{"compound": "ordered Mg0.75Cd0.25As2", "space_group": "C222, No. 21", "method": "optB88-vdW", "remark": "doubtful: it includes the strain energy of another functional's geometry", "CdAs2–MgAs2 mixing energy (I4122 endmembers as reference) [meV per atom]": 1.067}